Computed values

diamond cubic Si (Fd-3m), interstitial Nb, charge 0, spin 1/2, about C3v symmetry, nucleus: Si with 4 Si at 2.31 to 2.35 Å, 4.84 Å from the atom with the most spin by PBEsol on HSE06 geometries (remark: sensitive to the k-mesh) → Voronoi spin population of the atom 0.027 electrons